formula; case; method; remark; vertical distance above the highest heavy atom of the adsorbate-free surface [angstrom]
bare monoclinic-phase ZrO₂ (1̄11) substrate; "F atom (bonded to Si; F-Si 1.63 Å) of intact adsorbed SiF4, coverage 0.75 per nm²"; r2SCAN+rVV10; at best metastable, as a reacted form is lower; 1.4